DFT results

Within GGA-PBEsol, NbTiAlC (P63mc) is found to have a D_calc of 5.370 g/cc and a mean nearest-neighbour distance of 2.302 angstrom.
ordered Tl₂Ge₀.₅Sn₀.₅F₆ (P3̄m1, #164) was studied in LDA, where its D_calc equals 7.615 g/cc, its mean nearest-neighbour distance equals 2.093 angstrom, its unit-cell edge length a equals 5.796 angstrom, its c equals 9.271 angstrom and its ⟨dNN⟩ (Ge site, 6-fold coordination) equals 1.804 angstrom.